Computed values

| formula | space group | theory | calculated bandgap energy [eV] |
|---|---|---|---|
| MnGa2 | P6/mmm | DFT (PBEsol) | 0.0 |
| SnPb2SiO8 | C2/m | M05-2X | 4.9 |